Computed values

With LDA, we obtain for polar Pca2₁ ZrO2 with cation-site fractions of 6.25% Zn and 6.25% Mo (no applied stress, one quasirandom Zr28Zn2Mo2O64 supercell, single-domain homogeneous reversal by way of the T phase (P4_2/nmc)) (remark: the same calculation in r2SCAN+rVV10 missed its lab check; probably an upper bound; the tetragonal structure is distorted; real films switch at far lower fields) an intrinsic coercive field from the maximum slope of the switching path, forward of 6.6 MV/cm and a backward intrinsic coercive field (maximum-slope estimate from the switching path) of 7.5 MV/cm.
Calculations on vacancy-compensated Er-doped Pca2₁ ZrO2, Er on 6.25% of cation sites and vacancies on 1.56% of O sites ((001) film, +2% biaxial strain, Zr30Er2O63 SQS cell, homogeneous polarization switching via Pbcm with O crossing the cation planes) with GGA-PBEsol (remark: the same calculation in r2SCAN+rVV10 missed its lab check; real films switch at far lower fields) yield an intrinsic coercive field from the maximum slope of the switching path, forward of 15.2 MV/cm and a backward intrinsic coercive field (maximum-slope estimate from the switching path) of 14.4 MV/cm.
Calculations on vacancy-compensated Ba-doped Pca2₁ Hf0.5Zr0.5O2, Ba on 3.12% of cation sites and vacancies on 1.56% of O sites (uniform switching with polar-spacer interchange, (111) film, ε_biax = -1%, one quasirandom Zr16Hf15BaO63 cell) with r²SCAN (remark: the same calculation in r2SCAN+rVV10 missed its lab check; real films switch at far lower fields) yield an intrinsic coercive field from the maximum slope of the switching path, forward of 10.6 MV/cm and a backward intrinsic coercive field (maximum-slope estimate from the switching path) of 7.7 MV/cm.
Calculations on polar Pca2₁ Hf0.5Zr0.5O2 with cation-site fractions of 3.12% Ba and 3.12% W (fully relaxed, one Hf15Zr15BaWO64 SQS, uniform shift-across (SA) switching path through Pbcm, O passing through the cation planes) with r2SCAN+rVV10 (remark: this method missed its lab check; real films switch at far lower fields) yield an intrinsic coercive field from the maximum slope of the switching path, forward of 15.2 MV/cm and a backward intrinsic coercive field (maximum-slope estimate from the switching path) of 17.2 MV/cm.
Calculations on polar Pca2₁ ZrO2 with cation-site fractions of 6.25% Sr and 12.5% Ta (fully relaxed, one Zr26Ta4Sr2O64 SQS, uniform shift-across (SA) switching path through Pbcm, O passing through the cation planes) with LDA (remark: the same calculation in r2SCAN+rVV10 missed its lab check; real films switch at far lower fields) yield an intrinsic coercive field from the maximum slope of the switching path, forward of 13.6 MV/cm and a backward intrinsic coercive field (maximum-slope estimate from the switching path) of 14.5 MV/cm.
Calculations on wurtzite-structure Al0.75Sc0.25N containing 2.08 at.% magnesium and 2.08 at.% silicon relative to total cations (fully relaxed, one Al34Sc12SiMgN48 SQS, uniform switching through the layered hexagonal (P6_3/mmc) structure) with GGA-PBEsol (remark: the same calculation in r2SCAN+rVV10 missed its lab check; real films switch at far lower fields) yield an intrinsic coercive field from the maximum slope of the switching path, forward of 13.7 MV/cm and a backward intrinsic coercive field (maximum-slope estimate from the switching path) of 13.0 MV/cm.
Calculations on polar Pca2₁ ZrO2 with cation-site fractions of 6.25% Al and 6.25% Ta (uniform switching with polar-spacer interchange, (001) film, ε_biax = -2%, one quasirandom Zr28Al2Ta2O64 cell) with LDA (remark: the same calculation in r2SCAN+rVV10 missed its lab check; real films switch at far lower fields) yield an intrinsic coercive field from the maximum slope of the switching path, forward of 9.2 MV/cm and a backward intrinsic coercive field (maximum-slope estimate from the switching path) of 8.7 MV/cm.
Calculations on polar Pca2₁ Hf0.5Zr0.5O2 with cation-site fractions of 3.12% Zn and 3.12% W (no applied stress, one quasirandom Hf15Zr15ZnWO64 supercell, single-domain homogeneous reversal by way of the T phase (P4_2/nmc)) with r²SCAN (remark: the same calculation in r2SCAN+rVV10 missed its lab check; the tetragonal structure is no minimum here, so the path may pass by others; real films switch at far lower fields) yield an intrinsic coercive field from the maximum slope of the switching path, forward of 11.1 MV/cm and a backward intrinsic coercive field (maximum-slope estimate from the switching path) of 10.6 MV/cm.
With LDA, we obtain for wurtzite-structure ZnO containing 8.33 at.% sodium and 8.33 at.% aluminum relative to total cations (fully relaxed, one Zn40Na4Al4O48 SQS, uniform switching through the layered hexagonal (P6_3/mmc) structure) (remark: the same calculation in r2SCAN+rVV10 missed its lab check; real films switch at far lower fields) an intrinsic coercive field from the maximum slope of the switching path, forward of 15.7 MV/cm and a backward intrinsic coercive field (maximum-slope estimate from the switching path) of 16.0 MV/cm.
With GGA-PBEsol, we obtain for vacancy-compensated Y-doped Pca2₁ HfO2, Y on 12.5% of cation sites and vacancies on 3.12% of O sites ((001) film, -2% biaxial strain, Hf28Y4O62 SQS cell, homogeneous polarization switching via the tetragonal phase) (remark: the same calculation in r2SCAN+rVV10 missed its lab check; real films switch at far lower fields) an intrinsic coercive field from the maximum slope of the switching path, forward of 7.7 MV/cm and a backward intrinsic coercive field (maximum-slope estimate from the switching path) of 3.9 MV/cm.
Calculations on vacancy-compensated Ca-doped Pca2₁ Hf0.5Zr0.5O2, Ca on 6.25% of cation sites and vacancies on 3.12% of O sites ((111) film, 0% biaxial strain, Hf15Zr15Ca2O62 SQS cell, homogeneous polarization switching via the tetragonal phase) with LDA (remark: the same calculation in r2SCAN+rVV10 missed its lab check; the tetragonal structure is distorted; real films switch at far lower fields) yield an intrinsic coercive field from the maximum slope of the switching path, forward of 12.0 MV/cm and a backward intrinsic coercive field (maximum-slope estimate from the switching path) of 9.7 MV/cm.
With LDA, we obtain for vacancy-compensated Mg-doped Pca2₁ HfO2, Mg on 6.25% of cation sites and vacancies on 3.12% of O sites ((111) film, +2% biaxial strain, Hf30Mg2O62 SQS cell, homogeneous polarization switching via Pbcm with O crossing the cation planes) (remark: the same calculation in r2SCAN+rVV10 missed its lab check; real films switch at far lower fields) an intrinsic coercive field from the maximum slope of the switching path, forward of 23.7 MV/cm and a backward intrinsic coercive field (maximum-slope estimate from the switching path) of 17.7 MV/cm.